Crystal  Space group  Functional  Remark  Result
La2Fe3AuSi4  P-4m2  SevenNet-0 (machine-learned potential)  not the ground state  bulk modulus 112 GPa
CoPtNi2  R3m  PBEsol  -  net moment 0.83 μB per atom